DFT results

r²SCAN run on orthorhombic Nd₃Ag₄Sn₄ (Immm) finished: electronic DOS at the Fermi energy = 0.20 per eV per atom
r²SCAN run on monoclinic Sr₃Ag₄Zn₂ (C2/m) finished: electronic DOS at the Fermi energy = 0.51 per eV per atom
r²SCAN run on Ca3Ag2In9 (Immm) finished: electronic DOS at the Fermi energy = 0.23 per eV per atom
r²SCAN run on rhombohedral Sr₂ScTeO₆ (R3̄) finished: electronic DOS at the Fermi energy = 0.30 per eV per atom
r²SCAN run on rhombohedral Y₃MgIr₈ (R3m) finished: electronic DOS at the Fermi energy = 0.80 per eV per atom
r²SCAN run on tetragonal Mo₅P₄ (I4/m) finished: electronic DOS at the Fermi energy = 0.36 per eV per atom
r²SCAN run on hexagonal Hf₂ZrZn₆ (P6/mmm) finished: electronic DOS at the Fermi energy = 0.61 per eV per atom
r²SCAN run on orthorhombic Mg₂Au₅Ge (Cmmm) finished: electronic DOS at the Fermi energy = 0.26 per eV per atom
r²SCAN run on rhombohedral PuCdPN (R3̄m) finished: electronic DOS at the Fermi energy = 0.18 per eV per atom
r²SCAN run on orthorhombic BaSrSn₂ (Amm2) finished: electronic DOS at the Fermi energy = 0.30 per eV per atom
r²SCAN run on Zr8Ga4CN3 (P-3m1) finished: electronic DOS at the Fermi energy = 0.33 per eV per atom
r²SCAN run on orthorhombic V₂Fe₃Al (Cmmm) finished: electronic DOS at the Fermi energy = 0.63 per eV per atom